First-principles data

MoNi$_{2}$Ga (space group P4/mmm) was studied in PBEsol, where its formation energy equals -0.22 eV per atom. Within MACE-MPA-0 (machine-learned potential), YTaN$_{2}$O (space group Ima2) (remark: without LO-TO splitting) is found to have a highest optical phonon frequency at Γ of 898 cm-1. silver(I) chloride (space group P6$_{3}$/mmc) was studied in PBEsol, where its lowest optical phonon frequency at Γ (imaginary shown as negative) equals -65.18 cm-1. Within r²SCAN, SrZn$_{2}$AlGe (space group I4mm) is found to have an electrical resistivity at 300 K of 17.4 μΩ cm. Ca$_{4}$Al$_{3}$CoO$_{10}$ (space group C2) was studied in HSE06 (remark: doubtful: it includes the strain energy of another functional's geometry), where its formation energy equals -2.86 eV per atom. CoSnCl$_{4}$F$_{2}$ (space group P-1) was studied in r²SCAN (remark: doubtful), where its harmonic average of the effective mass of holes over crystal directions equals 6.442 m0. MgBe$_{2}$ZnSe$_{2}$S$_{2}$ (space group P2) was studied in r²SCAN, where its harmonic average of the effective mass of holes over crystal directions equals 0.508 m0, its maximum zone-centre vibrational frequency of the computational cell equals 533.3 cm-1 and its energy of mixing ΔE$_{mix}$ (reference states: MgBe$_{2}$ZnSe$_{4}$ and MgBe$_{2}$ZnS$_{4}$, both in space group P-42m) equals 10.52 meV atom⁻¹. Within CHGNet 0.3.0 (machine-learned potential), B20 ruthenium monosilicide (under uniaxial strain of +3% in the [001] direction, other dimensions fixed) is found to have a lowest optical phonon frequency at Γ (imaginary shown as negative) of 62.77 cm-1. Within SCAN+rVV10, half-Heusler ScPtSb (space group F-43m) (-3% biaxial strain in the (110) plane, other dimensions held) is found to have an E$_{strained}$ − E$_{unstrained}$ of 40.80 meV atom⁻¹ and an average in-plane stress (tensile positive) of -10.98 GPa. Within SevenNet-0+D3(BJ) (machine-learned potential), CaC$_{4}$S$_{4}$ (space group I4$_{1}$/amd) (remark: without LO-TO splitting) is found to have a highest optical phonon frequency at Γ of 2055 cm-1. Be5Se2Te3 (space group I-4m2) was studied in HSE06, where its cell volume per atom equals 20.1 Å3/atom. Within PBEsol, K$_{2}$MgTe$_{2}$ (space group Ibam) (cell parameters taken from K$_{2}$CdTe$_{2}$) is found to have a static relative permittivity of 8.8. TiAgGa (space group P4/nmm) was studied in PET-MAD-S 1.6 (machine-learned potential), where its elastic modulus C$_{44}$ equals 50.79 GPa, its ν$_{H}$ equals 0.325, its longitudinal wave speed c$_{L}$ in a polycrystal equals 4.479 km/s, its polycrystalline transverse sound velocity equals 2.281 km/s and its Debye temperature from elastic constants equals 299.9 K. PtSe (space group R3m) (+2% (0001) biaxial strain) was studied in PET-OMAD-S (machine-learned potential) (remark: without LO-TO splitting), where its highest optical phonon frequency at Γ equals 215 cm-1. Ga$_{3}$Bi$_{3}$Te$_{4}$Se$_{2}$ (space group P-1) was studied in evGW@r²SCAN, where its theoretical bandgap equals 0.17 eV. Within PBEsol, Na$_{2}$InBiIBr$_{5}$ (space group P1) is found to have a bulk modulus K of 16 GPa. Within r²SCAN+rVV10, MoV$_{2}$S$_{6}$ (space group R-3) (+0.8% [11-20] uniaxial strain) is found to have a cell volume per atom of 17.4 Å3/atom. Within PBEsol, BaZrAu$_{2}$Ga$_{2}$ (space group Amm2) is found to have a cell volume per atom of 22.4 Å3/atom. Within rSCAN, ZrSn$_{2}$S$_{4}$Se$_{2}$ (space group P3m1) (under 4 GPa pressure) is found to have a theoretical bandgap of 0.68 eV. Within r²SCAN+D3(BJ)-ATM, strontium titanium oxide (space group P2$_{1}$/m) (+1.5% [001] uniaxial strain) is found to have a theoretical bandgap of 4.44 eV. In the lab, unstrained SrTiO3 (Pm-3m) shows a band gap of 3.2 eV (298 K). Within HISS, silicon dioxide (space group C2) (-1.6% (010) biaxial strain) is found to have a theoretical bandgap of 8.54 eV. When unstrained SiO2 (phase not stated) is measured, the band gap is 9.0 eV (indirect). BeAuVO$_{4}$ (space group I-4) was studied in HISS+SOC, where its theoretical bandgap equals 2.65 eV. Within DSH, BaSr$_{5}$Se$_{3}$Te$_{3}$ (space group Cm) is found to have a theoretical bandgap of 3.08 eV. Within PBEsol, PbGeSe$_{2}$ (space group P4/nmm) is found to have a formation energy of -0.34 eV per atom.